First-principles data

Task: estimate the HSE06, of the electrons alone, at long wavelengths result for thorium hafnium oxide (ThHf₂O₆) (Pbcn).
Answer: refractive index 2.033 and linear birefringence 0.041

Task: estimate the r2SCAN, of the electrons alone, at long wavelengths result for SrAl2ThO6 (I4/mmm).
Answer: refractive index 2.016 and linear birefringence 0.013

Task: estimate the r2SCAN, of the electrons alone, at long wavelengths result for NaBeAsO₄ (I4̄).
Answer: refractive index 1.619 and linear birefringence 0.009

Q: What does HSE06, of the electrons alone, at long wavelengths give for magnesium titanium oxide (Mg₄Ti₃O₁₀) (C2)?
A: The refractive index is 1.933 and the linear birefringence is 0.157.

Task: estimate the HSE06, on the structure from r2SCAN+U+rVV10, of the electrons alone, at long wavelengths result for CuSeO4 (P-1).
Answer: refractive index 1.861 and linear birefringence 0.160

Task: estimate the r2SCAN, of the electrons alone, at long wavelengths result for scheelite-type lanthanum arsenate.
Answer: refractive index 1.931 and linear birefringence 0.016

Task: estimate the r2SCAN, of the electrons alone, at long wavelengths result for samarium oxycarbonate (Sm₂O₂(CO₃)) (C2/c).
Answer: refractive index 1.888 and linear birefringence 0.051

Q: What does r2SCAN, of the electrons alone, at long wavelengths give for BiSc3Ti5O16 (C2/m)?
A: The refractive index is 2.284 and the linear birefringence is 0.062.